DFT results

compound & symmetry & functional & density [g/cm³] & cohesive energy [eV/atom] \\
\hline
Li6Mg3Hf2Zr4N12 & #12 & r²SCAN & 5.81 & 5.44 \\